Calculated properties

CH₂CHCH₂* → CH₂CHCH* + H* on Ni(111) | RPBE//rev-vdW-DF2 (remark: not checked against measurements) | reaction energy for separately adsorbed reactants and products 0.07 eV
β-Si₃N₄(0001) slab terminated by 6.0 NH₂ and 6.0 NH per square nanometer of surface, N atom (in H6HfN3; bonded to 2 H and Hf; accepting an H bond from N; one of 3 alike) of the adsorbed product of the step N-HfCl(NH2)2* + NH3 → N-Hf(NH2)3* + HCl (earlier: HfCl4 binds at N-H and loses Cl as HCl, then NH3 replaces the grafted group's Cl with NH2, releasing HCl (twice)), coverage = 0.67/nm2 | PBEsol ΔSCF on r2SCAN+rVV10 geometries (remark: not checked against measurements; the product may have lower forms) | N 1s XPS peak shift in binding energy, referenced to N with 3 bonded H neighbours in NH₃ vapour -4.26 eV